Simulation summary

crystal; symmetry; case; theory; remark; result
LaAsTe; Pnma; temperature: 300; Boltzmann equation in r²SCAN; -; "BTE-calculated mean phonon thermal conductivity κph at 300 K using the r²SCAN functional 3.99 W/mK; worst-direction phonon thermal conductivity kph at 300 K (Boltzmann transport, r2SCAN) 2.82 W/mK; κph anisotropy ratio (max/min, 300 K, r2SCAN-BTE) 1.96; mean relative phonon linewidth at 300 K (BTE, r2SCAN) 1.02 %; fraction of the phonon thermal conductivity carried by interband tunneling at 300 K (r2SCAN BTE) 2.84 %"
As1 Sc1 Te1; Pnma; temperature: 300; Boltzmann equation in r²SCAN; -; "BTE-calculated mean phonon thermal conductivity κph at 300 K using the r²SCAN functional 4.49 W/mK; worst-direction phonon thermal conductivity kph at 300 K (Boltzmann transport, r2SCAN) 3.38 W/mK; κph anisotropy ratio (max/min, 300 K, r2SCAN-BTE) 1.70; mean relative phonon linewidth at 300 K (BTE, r2SCAN) 1.08 %; fraction of the phonon thermal conductivity carried by interband tunneling at 300 K (r2SCAN BTE) 3.61 %"
In1 Ni2 O6 Sb1; R3; temperature: 300; Boltzmann equation in r²SCAN+rVV10; without scattering by spins; "BTE-calculated mean phonon thermal conductivity κph at 300 K using the r²SCAN functional 14.18 W/mK; worst-direction phonon thermal conductivity kph at 300 K (Boltzmann transport, r2SCAN) 14.17 W/mK; κph anisotropy ratio (max/min, 300 K, r2SCAN-BTE) 1.00"
Ag1 Cu1 Te3 Zr1; C2/m; temperature: 300; Boltzmann equation in r²SCAN+rVV10; -; "BTE-calculated mean phonon thermal conductivity κph at 300 K using the r²SCAN functional 1.30 W/mK; worst-direction phonon thermal conductivity kph at 300 K (Boltzmann transport, r2SCAN) 0.79 W/mK; κph anisotropy ratio (max/min, 300 K, r2SCAN-BTE) 2.15; mean relative phonon linewidth at 300 K (BTE, r2SCAN) 3.90 %; fraction of the phonon thermal conductivity carried by interband tunneling at 300 K (r2SCAN BTE) 9.00 %"
Ga1 Se5 Y5; C2/m; temperature: 300; Boltzmann equation in r²SCAN; "without scattering by electrons; metallic, and in good metals electrons carry most of the heat; the lattice part leaves out scattering by electrons, so may be too high"; "BTE-calculated mean phonon thermal conductivity κph at 300 K using the r²SCAN functional 7.15 W/mK; worst-direction phonon thermal conductivity kph at 300 K (Boltzmann transport, r2SCAN) 5.78 W/mK; κph anisotropy ratio (max/min, 300 K, r2SCAN-BTE) 1.60"
half-Heusler ScRhTe; -; temperature: 300; Boltzmann equation in r²SCAN; -; "BTE-calculated mean phonon thermal conductivity κph at 300 K using the r²SCAN functional 13.13 W/mK; worst-direction phonon thermal conductivity kph at 300 K (Boltzmann transport, r2SCAN) 13.13 W/mK; κph anisotropy ratio (max/min, 300 K, r2SCAN-BTE) 1.00; mean relative phonon linewidth at 300 K (BTE, r2SCAN) 0.49 %; fraction of the phonon thermal conductivity carried by interband tunneling at 300 K (r2SCAN BTE) 0.26 %"